{"compound": "Na₃VSe₄", "space_group": "P4̄3m, cubic", "method": "r²SCAN+rVV10", "shortest V–Se bond length [Å]": 2.29, "shortest Na–Se bond length [Å]": 2.87}
{"compound": "CaLaNiZn", "space_group": "Amm2, orthorhombic", "method": "r2SCAN meta-GGA", "atomic volume [Å³/atom]": 24.4}
{"compound": "YAl₂Sn", "space_group": "P4/mmm, tetragonal", "method": "r2SCAN meta-GGA", "bandgap calculated with spin–orbit coupling (SOC) [eV]": 0.00}
{"compound": "La₂Ni₄GeP₃", "space_group": "P4mm, tetragonal", "method": "r2SCAN meta-GGA", "L*": 74, "CIE 1976 a* coordinate": 7, "CIELAB b*": 8, "chroma C*": 10}
{"compound": "K₂IrCl₆", "space_group": "Fm3̄m, cubic", "measured": "formation enthalpy -1197 kJ/mol (single crystal, 298 K)", "method": "r²SCAN+rVV10", "formation enthalpy [eV per atom]": -1.48}
{"compound": "C₂₃H₃₂O₆", "space_group": "P1, triclinic", "method": "r²SCAN+rVV10", "hole eff. mass (8° from [110]) [mₑ]": 8.2, "hole eff. mass (10° from [11̄0]) [mₑ]": 24}
{"compound": "BaEuI₂F₂", "space_group": "P4mm, tetragonal", "method": "r²SCAN+rVV10", "formation enthalpy [eV per atom]": -3.13}
{"compound": "Ca₄Ag₂Sn", "space_group": "R3̄m, rhombohedral", "method": "r2SCAN meta-GGA", "ωp [eV]": 3.19, "rms band velocity at the Fermi level [×10⁵ m/s]": 6.62, "figure of merit ρ0λ [×10⁻¹⁶ Ω m²]": 33.0, "smallest principal plasma frequency [eV]": 3.08, "largest intraband plasma frequency [eV]": 3.40, "electrical resistivity times electron mean free path (ρ·λ) for transport along the best axis [×10⁻¹⁶ Ω m²]": 30.2}
{"compound": "Li₂PbSnSeS₃", "space_group": "Cm, monoclinic", "method": "r²SCAN shifted to the HSE06 gap", "refractive index at 589 nm for light polarized at 24° to a": 2.76, "n (E ∥ b, λ = 589 nm)": 2.84, "n (λ = 589 nm, E at 16° to c)": 2.89}
{"compound": "struvite-type TlMgAsO₄·6H₂O", "method": "HSE06 hybrid DFT", "computed smallest valence-to-conduction band separation at the same k-point [eV]": 6.06, "bandgap calculated with spin–orbit coupling (SOC) [eV]": 5.71, "computed minimum direct band gap with spin-orbit coupling [eV]": 5.79}
{"compound": "BiAsTe₃", "space_group": "P2₁/m, monoclinic", "method": "r²SCAN+rVV10", "electron effective mass m* [mₑ]": 0.24}
{"compound": "YAuZn", "space_group": "P6₃/mmc, hexagonal", "method": "r2SCAN meta-GGA", "imaginary part of the interband dielectric function at 3 eV": 5.8, "imaginary part of the interband dielectric function at 5 eV": 7.1}
{"compound": "Hf6RuSn2", "space_group": "P-62m", "method": "r2SCAN meta-GGA", "atomic volume [Å³/atom]": 21.1}
{"compound": "La₆Ge₂N", "space_group": "P2₁/c, monoclinic", "method": "r2SCAN meta-GGA", "La 5d PDOS per atom integrated over occupied states": 2.0, "occupied La 5d band centre relative to EF [eV]": -1.53, "La 4f PDOS per atom integrated over occupied states": 0.1, "occupied La 4f band centre relative to EF [eV]": -1.41, "Ge 4s PDOS per atom integrated over occupied states": 1.4, "occupied Ge 4s band centre relative to EF [eV]": -7.83}
{"compound": "ZrAgAu₂", "space_group": "Pmmn, orthorhombic", "method": "r2SCAN meta-GGA", "remark": "metallic, and in good metals electrons carry most of the heat", "bulk/shear modulus ratio": 3.51, "longitudinal sound velocity [km s⁻¹]": 3.86, "transverse speed of sound [km s⁻¹]": 1.76, "average sound velocity [km s⁻¹]": 1.98, "Debye temperature TD [K]": 224, "glass limit of κ_lat [W m-1 K-1]": 0.59}
{"compound": "CrFe11Si4", "space_group": "R-3m", "method": "r2SCAN meta-GGA", "C11 [GPa]": 329, "C12 [GPa]": 127, "C13 [GPa]": 94.3, "C33 [GPa]": 392, "C44 [GPa]": 62.6, "C14 [GPa]": 50.5}